DFT results

According to ωB97M-V//ωB97X-D3(BJ), gaseous SnOF⁺ (cation of: fluorooxotin) (remark: a ground state's spin is unsure) has a ground-state spin multiplicity of 1.

According to ωB97M-V//ωB97X-D3(BJ), gaseous ZrFCl⁻ (anion of: chlorofluorozirconium) (remark: a ground state's spin is unsure) has a ground-state spin multiplicity of 2.

According to ωB97M-V//ωB97X-D3(BJ), gaseous HfCp(OMe)2⁻ (anion of: (cyclopentadienyl)dimethoxohafnium) (remark: more diffuse functions might bind the anion more; the ion is at best metastable) has a ground-state spin multiplicity of 1.

According to ωB97M-V//ωB97X-D3(BJ), gaseous PdF2⁺ (cation of: palladium difluoride) (remark: a ground state's spin is unsure) has a ground-state spin multiplicity of 4.